Computed values

[DFT-PBEsol] ordered Sb₂S₀.₅Se₂.₅ (C2/m, no. 12), -3.6% (001) biaxial strain: volume per atom = 26.6 Å^3/atom
[DFT-PBEsol] SrCaNb₂O₆ (Pmn2₁, no. 31), uniaxially strained by +1.5% along [010]: volume per atom = 12.6 Å^3/atom